DFT results

TiO2:Al (rutile, 2 Al_Ti + 1 V_O in 8 f.u.), monodomain (110) epilayer, -1% biaxial strain, most stable arrangement identified, sp. gr. Cm, ideal rutile crystal axes a ≤ b, constant-strain conditions at 0 K
functional: r2SCAN+rVV10 with PBEsol's Born charges and ε∞
remark: this method missed its lab check; r2SCAN+rVV10 missed a lab check of how strain shifts anatase's soft mode; undoped rutile TiO2 comes out much too soft
change in out-of-plane polarization from 0 to 1 MV/cm, for the softer sign of the field: 2.44 μC/cm2
ESD (1 MV/cm, field normal to film, softer sense): 1.24 J/cm³